| crystal | symmetry | case | method | remark | result |
|---|---|---|---|---|---|
| W single atom + V_Se(top) in free-standing GaSe monolayer | - | landing site for approach from below | r2SCAN+rVV10 | this method missed its lab check | signed height from the midplane of the layer, positive above -1.31 Å |
| monoclinic HfO₂, space group P21/c | - | epitaxially strained to the (001) plane of the polar phase at +3% biaxial strain, in its own lowest-energy orientation | HSE06 on r2SCAN+rVV10 geometries | not checked against measurements | highest occupied level relative to that of the polar Pca2_1 film, aligned at the anions 0.06 eV; conduction band minimum relative to that of the polar Pca21 film (aligned at the anions) -0.42 eV |
| YCo₂B₂ | I4/mmm | r²SCAN geometry | PBEsol + Boltzmann transport with a constant mean free path | not checked against measurements | three-axis average of the transverse orbital MR at a field-mean free path product of 100 T nm 0.40 %; three-axis average of the transverse orbital MR at a field-mean free path product of 1000 T nm 14 %; relative resistivity change from orbital motion in a longitudinal magnetic field, averaged over three axes at Bℓ = 100 T nm 0.12 %; relative resistivity change from orbital motion in a longitudinal magnetic field, averaged over three axes at Bℓ = 1000 T nm 3.0 % |
| diamond cubic Si | Fd-3m | interstitial Zr, net spin 3 μB at charge +1 and 2 μB at charge 0 | HISS | the spin is unsure; such values missed their lab check | relaxation energy in charge state +1, from the equilibrium geometry of charge state 0 0.07 eV; S_HR in charge state +1, from the geometry of charge state 0 2.3; 1D effective phonon energy ħΩ, charge +1, +1/0 CCD 29 meV; relaxation energy in charge state 0, from the equilibrium geometry of charge state +1 0.06 eV; S_HR in charge state 0, from the geometry of charge state +1 2.1; 1D effective phonon energy ħΩ, charge 0, +1/0 CCD 29 meV |
| dissociative ionization of gaseous SnCl₂(NH₂)₂ into SnCl(NH₂)₂ + Cl⁺ + 2 e⁻ by electron impact | - | - | CCSD(T)//ωB97X-D3(BJ) | not checked against measurements | 0 K thermochemical threshold energy 16.72 eV |
| Hf(OMe)4 adsorbed on hydroxylated α-Al2O3(0001), with 15.3 bridging OH per nm² | - | molecularly adsorbed at 0.73 per nm² | r2SCAN+rVV10 | not checked against measurements; counts from the monomer, though the vapour can be largely dimers | energy of adsorption, negative when adsorption is favorable -1.89 eV |
| 4H-SiC | - | iron interstitial defect (Feᵢ), using elemental reference phases for the atomic chemical potentials | r2SCAN with HSE06 band edges | a lower state may be missing; not checked against measurements | midgap formation energy 5.40 eV; equilibrium charge state for a mid-gap Fermi level 1 e |
| InGaZnO₄ (space group R3m) doped with 1.4×10²¹ cm⁻³ Sb on 11.1% of the Zn sites | - | crystalline, Ga and Zn in distinct layers, ordered neutral dopants, lattice constants fixed at pristine r2SCAN values, SOC neglected | r2SCAN | the same calculation in HSE06 missed its lab check | Fermi level position with respect to the valence band edge (E_F − E_v) 3.320 eV; blue shift of the absorption edge 1.584 eV; electron effective mass from the plasma frequency 0.517 m_0; ħω_p 1.91 eV |
| B in place of one Nb atom in the top plane of the Nb(110) surface | - | B relaxes off the site | rev-vdW-DF2 | - | vertical offset of B above the highest atoms of the clean substrate -0.56 Å; B displacement from the ideal lattice site 0.91 Å; closest boron–niobium contact distance 2.36 Å; Bader charge on B -1.14 e; maximum host-atom displacement 0.14 Å |
| OH-terminated amorphous SiO₂ (4.1 OH nm⁻²) | - | reaction O-H* + HfCpCl3 → O-Hf(C5H5)Cl2* + HCl (HfCpCl3 = trichloro(cyclopentadienyl)hafnium) at a full inhibitor layer of bis(dimethylamino)dimethylsilane (bound by SiMe2(NMe2)2 + H* → SiC4H12N* + C2H7N; 2.1 per nm²), less one molecule per cell,, in-plane cell area 1.45 nm², pressure of the gas 10 Pa | transition-state theory on HSE06-D3(BJ)//r2SCAN+rVV10 | not checked against measurements; one patch of a glass that a learned potential made; the reference layer relaxed to a lower form; the slab has a lower form; with estimated vibrations | base-10 logarithm of the per-site net rate in s⁻¹ at 150 °C, assuming no competing reactions 0.6; base-10 logarithm of the per-site net rate in s⁻¹ at 250 °C, assuming no competing reactions 0.2; base-10 logarithm of the per-site net rate in s⁻¹ at 350 °C, assuming no competing reactions 0.0 |
| amorphous Si₃N₄ with NH₂ and NH (rearranged configuration) | - | one impact of a neutral 25 eV Ar atom, incident along the normal, aimed at a point 0.1 Å from the highest Si atom, on a line that passes 0.60 Å from H 0.7 Å above the top and 0.66 Å from N at the top, slab at 0 K, at the moment of the greatest force on the projectile | r2SCAN | not checked against measurements; one trajectory, not a mean; a learned potential made the glass | potential energy relative to the slab at rest and the projectile at infinity 7.67 eV |
| scission of surface-bound CH₃C(C)C(C)(CH₃)O into surface-bound CH₃C(C)C(CH₃)O and a carbon adatom on Ru(0001) | - | - | r2SCAN+rVV10//rev-vdW-DF2 | the same calculation in rev-vdW-DF2 missed its lab check | reaction barrier measured from the adsorbed reactant 0.74 eV |